r2SCAN shifted to the HSE06 gap gives Cd<sub>2</sub>CuK<sub>3</sub>F<sub>9</sub> (space group C2/m, No. 12) a lowest photon energy with direct absorption coefficient α<sub>dir</sub> ≥ 1 μm⁻¹ of 5.20 eV, a calculated energy difference ΔE (absorption onset minus band gap) of 1.12 eV, a lowest photon energy with direct absorption coefficient α<sub>dir</sub> ≥ 10 μm⁻¹ of 6.61 eV, an α<sub>direct</sub> at λ = 589 nm of 0.00 per μm and an ideal solar conversion efficiency of a 0.5 micron thick PV cell without phonon-assisted absorption of 0.0 %.